Computed values

Calculations on V4Rh3Ir2 [C2/m] with DFT-r2SCAN yield an ω_p of 3.48 eV, a v_F,rms of 2.86 ×10⁵ m/s, a ρλ of 12.9 ×10⁻¹⁶ Ω m², a min. plasma freq. of 2.94 eV, a max. plasma freq. of 4.32 eV and a ρλ along the most favorable axis of 8.11 ×10⁻¹⁶ Ω m². Calculations on ZnNiF4 [Cmmm] with r2SCAN+U yield a m_h* along b of 1.7 m_0, a m_h* along c of 2.2 m_0 and a hole mass along the a-axis of 2.6 m_0. Calculations on CaPd2O4 [I41/a] with DFT-r2SCAN yield a formation energy per atom of -1.3 eV/atom. Calculations on La7In [Fm-3m] with DFT-r2SCAN yield a formation energy per atom of -0.1 eV/atom. Calculations on Rb2Sn2SbAs [P3m1] with r2SCAN+rVV10 yield a magnitude of C_Q(As) of 86.1 MHz and a highest As NQR frequency of 43.1 MHz. With DFT-r2SCAN, we obtain for Ca2Ag4ZnAl3 [P-4m2] a mean Ca Bader volume of 15.0 Å3, a mean Ag Bader volume of 28.8 Å3, a mean Zn Bader volume of 18.2 Å3 and a mean Al Bader volume of 14.4 Å3. With DFT-r2SCAN, we obtain for Y4Ni2InSn4 [C2/m] a V/N of 23 Å^3/atom. With DFT-r2SCAN, we obtain for Sr3LaMg8 [R3m] a Sr 4d partial density of states at the Fermi level per eV per Sr atom of 1.10, a La 5d partial density of states at the Fermi level per eV per La atom of 1.74 and a La 4f partial density of states at the Fermi level per eV per La atom of 0.15. With r2SCAN + spin-orbit coupling, we obtain for CaAu2GeSe4 [I222] a valence-band spin-splitting energy of 28 meV, a spin-splitting coefficient α_VB of 0.19 eV Å, a CB spin splitting of 2 meV and a conduction band spin splitting parameter α_c of 0.12 eV Å. Calculations on Hg2Nb2O7 [Fd-3m] with DFT-r2SCAN yield an electron DOS effective mass of 0.26 m_0, a N_c at 300 K of 3.3e+18 cm⁻³, an energy separation between the two lowest conduction bands of 2.45 eV, an effective hole mass of 1.4 m_0, an effective hole mass for density of states calculations of 11 m_0 and a VB effective density of states at 300 K of 8.9e+20 cm⁻³. Calculations on (C4H6O2N2)(C2H2O4)·2H2O [P-1] with r2SCAN+rVV10 yield a band gap pressure coefficient of 33.6 meV/GPa, a calculated slope of E_g versus the natural logarithm of volume of -0.57 eV, a calculated volume deformation potential of the minimum direct band gap of -0.32 eV and a bulk modulus (K) of 16.9 GPa. With r2SCAN+rVV10, we obtain for Cs2SnTe4 [Pnma] a B/G of 1.63, a longitudinal speed of sound of 2.42 km/s, a shear-wave speed c_s of 1.40 km/s, an average sound velocity of 1.56 km/s, a Debye temp. of 134 K and a minimum lattice thermal conductivity κ_min of 0.24 W m-1 K-1. With DFT-r2SCAN, we obtain for Y3Al2Ge2 [Immm] a mean Y Bader volume of 17.5 Å3, a mean Al Bader volume of 17.1 Å3 and a mean Ge Bader volume of 33.9 Å3. With DFT-r2SCAN, we obtain for SrBiO2(NO3) [Cm] an average QTAIM charge of Sr of 1.67 e, an average QTAIM charge of Bi of 1.84 e, an average QTAIM charge of N of 0.89 e and an average QTAIM charge of O of -0.88 e. With r2SCAN+U, we obtain for terbium chromate(V) [I4_122] an electron DOS effective mass of 6.0 m_0, a N_c at 300 K of 3.7e+20 cm⁻³, an energy of the next same-spin conduction band above the lowest conduction band of 0.21 eV, an absolute energy difference between the majority- and minority-spin conduction band edges of 0.65 eV, an effective hole mass of 6.0 m_0 and an effective hole mass for density of states calculations of 8.9 m_0. With DFT-r2SCAN, we obtain for CoPt4 [I4/m] a real dielectric function ε_1(633 nm) of -13 and an imaginary part of the dielectric constant at a wavelength of 633 nm of 30.